- As1 P3 Se6 (space group #8): PET-OMat-S+D3(BJ) (machine-learned potential) (remark: doubtful: the cell and its end members may not have kept one structure) formation energy referenced to the C2/m phases of P2Se3 and As2Se3 5.412 meV per atom